Q: What does HSE06 (partly with r²SCAN force constants) + T-matrix and Boltzmann transport give for Cᵢ in corundum (Al₂O₃) (direction-averaged, defect charge +4, carrier-phonon scattering not included) (remark: the same calculation in r2SCAN missed its lab check on dopants that give free carriers; the defect's scattering is probably a little low)?
A: The threshold defect concentration (lowering the lattice thermal conductivity at 300 K by 10%) is 2.6e+19 cm⁻³ and the threshold defect concentration (lowering the lattice thermal conductivity at 300 K by 50%) is 4.8e+20 cm⁻³.

Task: estimate the ωB97M-V//ωB97X-D3(BJ) result for the gas-phase dissociation SnH(NMe2)⁻ → SnH⁻ + NMe2 (remark: not checked against measurements).
Answer: dissociation energy at 0 K 2.16 eV

Q: What does HISS + transition-state theory with a kT/h prefactor give for a Ge dangling bond (backed by two Ge and one Si) near the interface of SiO2 on relaxed Si0.25Ge0.75(001) (0.5 Å into the Si0.25Ge0.75 from interface 2, total charge 0, reaction: Ge-H → bare Ge + H in a nearby bond) (remark: one path at one site in one model; the products have a lower arrangement; the same calculation in HSE06 missed its lab check)?
A: The log10 of the zero-point-corrected reverse rate per second (at 125 °C) is 3.2 and the log10 of the zero-point-corrected reverse rate per second (at 400 °C) is 7.4.

Q: What does HSE06 on r²SCAN geometries give for a Ga atom (bonded to 4 O; 3.01 Å from the defect) at an O vacancy (charge +2; the missing O was bonded to 2 In and 2 Zn; nearest metals Zn at 2.2 Å, In at 2.4 Å, In at 2.4 Å, Ga at 3.0 Å and Zn at 3.5 Å) in amorphous InGaZnO4 (remark: such values missed their lab check; a learned potential made the glass; includes a lasting rearrangement of the glass)?
A: The quadrupole coupling C_Q of ⁷¹Ga is -11.9 MHz.

Q: What does rev-vdW-DF2 give for W(N(CH₃)₂)* on W(110)?
A: The shortest bond from adsorbate W to surface W is 2.48 Å, the shortest bond from adsorbate N to surface W is 2.22 Å, the W-N bond length within the adsorbate is 2.12 Å and the C-N bond length within the adsorbate is 1.48 Å.

Q: What does r²SCAN+rVV10//rev-vdW-DF2 give for Ni(CH3CH(CH2)NCHCHNCH(CH3)CH3) adsorbed on Ni-terminated δ-Ni2Si(100) (axes b < a < c) (remark: the same calculation in rev-vdW-DF2 missed its lab check)?
A: The formation energy (against Ni(s), CH4(g), NH3(g) and H2(g)) is 7.25 eV.

Task: estimate the HSE06-D3//r²SCAN+rVV10 result for SiCl₄ on the Ge(100)-(2×1):Cl surface, one Cl on every dimer atom (molecular adsorbate, areal density 0.78 nm⁻²) (remark: not checked against measurements).
Answer: adsorption energy (negative if bound) -0.35 eV

Q: What does r2SCAN give for a nearest-neighbor Siᵢ–In_Si pair in diamond cubic Si in Fd3̄m (charge +1, C3v symmetry, atom: the defect's Si, with 1 In and 9 Si as neighbours)?
A: The on-site force constant (stiffest axis, with all other atoms held) is 9.81 eV/Å², the on-site force constant (middle axis, with all other atoms held) is 5.19 eV/Å² and the on-site force constant (softest axis, with all other atoms held) is 5.17 eV/Å².

Q: What does LAK ΔSCF on r²SCAN geometries give for an In atom (with a share of the trapped electrons; neighbours O at 2.06, 2.06 and 2.09 Å; nearest metal In at 3.23 Å; 2.96 Å from the defect) at interstitial H (charge -1; as a hydroxyl; nearest metals In at 2.6 Å, In at 2.6 Å, In at 2.8 Å, In at 2.9 Å and In at 3.0 Å) in amorphous In₂O₃ (remark: not checked against measurements; a learned potential made the glass; it may ionize in a larger cell; metals trap two of the electrons, and in HSE06 such forms are almost never as stable as charge +1; includes a lasting rearrangement of the glass; without the cell's charged background, about 0.2 eV higher per unit of positive charge)?
A: The core-level In 3d binding-energy shift (relative to its element's mean in the defect-free film) is -0.84 eV.

Q: What does ωB97X-D3(BJ) give for gaseous HCOCl⁻ (doublet, in loosely held pieces, anion of: formyl chloride)?
A: The harmonic wavenumber (mode 1 of 6 in ascending order) is 121 cm-1, the harmonic wavenumber (mode 2 of 6 in ascending order) is 233 cm-1, the harmonic wavenumber (mode 3 of 6 in ascending order) is 446 cm-1, the harmonic wavenumber (mode 4 of 6 in ascending order) is 1174 cm-1, the harmonic wavenumber (mode 5 of 6 in ascending order) is 1884 cm-1 and the harmonic wavenumber (mode 6 of 6 in ascending order) is 2428 cm-1.

Task: estimate the ωB97M-V/SMD//B3LYP-D4 result for OH⁻-induced splitting of Ge(OH)F₂-OGe(OH)₃ (GeO₂ model cluster) at its Ge–O bond under aqueous conditions (3 additional explicit water molecules, 1 M etchant, associative mechanism) (remark: this method missed its lab check; in ωB97M-V/SMD it lies below a neighboring minimum, so is no barrier from that side).
Answer: Gibbs energy of the first transition state relative to the separated reactants (Ge-O forms, 25 °C) -27.7 kJ/mol, Gibbs energy of the second transition state relative to the separated reactants (H transfer, 25 °C) -19.2 kJ/mol and Gibbs energy of the third transition state relative to the separated reactants (2 H transfers, 25 °C) -33.8 kJ/mol

Q: What does LDA give for antipolar orthorhombic Pbca HfO₂ with a cerium cation fraction of 6.25% (epitaxially strained to the (001) plane of the polar phase at +2% biaxial strain, in its own lowest-energy orientation, single Hf₃₀Ce₂O₆₄ SQS) (remark: not checked against measurements)?
A: The energy relative to the polar Pca21 film is -21.9 meV per formula unit.